formula  symmetry  theory  result
ZrAgAu2  Pmmn  r2SCAN  real part ε_1 of the complex permittivity for 633 nm light -1.1; imaginary part of the dielectric constant at a wavelength of 633 nm 19
ErH₂Cl  P-3m1, trigonal  r2SCAN+rVV10  average Bader volume of Er 13.5 Å³; average Bader volume of H 7.1 Å³; average Bader volume of Cl 27.6 Å³